Calculated properties

Within r2SCAN+rVV10, MgAg(110) [Pm-3m] covered by Cu(111) [Fm-3m] is found to have an ideal work of separation (W_sep) of 2.53 J/m^2, a shortest film–substrate distance of 2.47 Å and a work function of the film minus that of the substrate of 0.726 eV.
Within r2SCAN+rVV10, Cs2ZrCl6(111) [Fm-3m] covered by Fe(111) [Im-3m] (remark: this method failed a lab check: work of separation) is found to have an ideal work of separation (W_sep) of 0.583 J/m^2.
Within r2SCAN+rVV10, BAs(110) [F-43m] covered by YSb(100) [Fm-3m] (remark: this method failed a lab check: work of separation) is found to have an ideal work of separation (W_sep) of 0.711 J/m^2.
AgCd2GaS4(110) [Pmn2_1] covered by GaN(0001)A [P6_3mc], lattice match 2 was studied in r2SCAN+rVV10, where its ideal work of separation (W_sep) equals 1.67 J/m^2, its shortest film–substrate distance equals 2.22 Å and its interfacial dipole energy equals -1.02 eV.
Within r2SCAN+rVV10, YMg(100) [Pm-3m] covered by Hf(0001) [P6_3/mmc] is found to have an ideal work of separation (W_sep) of 2.63 J/m^2, a shortest film–substrate distance of 3.04 Å and a work function of the film minus that of the substrate of 1.62 eV.
Fm-3m TaC(100) on Pm-3m TmIn3(100) was studied in r2SCAN+rVV10, where its ideal work of separation (W_sep) equals 2.34 J/m^2, its shortest film–substrate distance equals 2.43 Å and its work function of the film minus that of the substrate equals 0.0615 eV.
bilayer CuBiP2Se6 (space group 148) was studied in r2SCAN+rVV10 (remark: this method failed a lab check: work of separation), where its work of adhesion (Wad) equals 0.265 J/m^2.
Within r2SCAN+rVV10, RbSmS2(10-14) [R-3m] covered by KLaS2(10-14) [R-3m] is found to have an ideal work of separation (W_sep) of 1.00 J/m^2, a shortest film–substrate distance of 2.84 Å and an interfacial dipole energy of -0.0407 eV.
P21/m MoTe2(001) on Fm-3m CaSe(100) was studied in r2SCAN+rVV10 (remark: this method failed a lab check: work of separation), where its ideal work of separation (W_sep) equals 0.310 J/m^2.
BaTiO3(11-20) [R3m] covered by Li2S(110) [Fm-3m], lattice match 2 was studied in r2SCAN+rVV10, where its ideal work of separation (W_sep) equals 1.06 J/m^2, its shortest film–substrate distance equals 1.82 Å and its interfacial dipole energy equals 0.243 eV.
Cmcm YGe3(010) on Fm-3m HfN(100) was studied in r2SCAN+rVV10, where its ideal work of separation (W_sep) equals 2.16 J/m^2, its shortest film–substrate distance equals 2.71 Å and its work function of the film minus that of the substrate equals 2.82 eV.
Nd2O2Se(0001) [P-3m1] covered by NaBr(100) [Fm-3m] was studied in r2SCAN+rVV10, where its ideal work of separation (W_sep) equals 0.333 J/m^2, its shortest film–substrate distance equals 2.61 Å and its interfacial dipole energy equals -0.0979 eV.
Within r2SCAN+rVV10, Fm-3m Co(110) on R-3m CuAlO2(01-12) (remark: this method failed a lab check: work of separation) is found to have an ideal work of separation (W_sep) of 1.58 J/m^2.
MgI2(0001) [P-3m1] covered by TiTe2(0001) [P-3m1] was studied in r2SCAN+rVV10 (remark: this method failed a lab check: work of separation), where its ideal work of separation (W_sep) equals 0.210 J/m^2.
MoTe2(0001) [P6_3/mmc] covered by MoO2(010) [P2_1/c] was studied in r2SCAN+rVV10 (remark: this method failed a lab check: work of separation), where its ideal work of separation (W_sep) equals 0.286 J/m^2.
Within r2SCAN+rVV10, Fm-3m Cu(100) on I4/mmm VNi3(001), fit 2 is found to have an ideal work of separation (W_sep) of 4.96 J/m^2, a shortest film–substrate distance of 2.53 Å and a work function of the film minus that of the substrate of -0.199 eV.